First-principles data

Sb2RuFeO6 (Pmm2) | DFT (PBE) (remark: doubtful) | net magnetic moment μ: 0.30 μB/atom
La2Co2O3Se2 (I4/mmm), moments aligned ferromagnetically | DFT-LDA | net magnetic moment μ: 0.55 μB/atom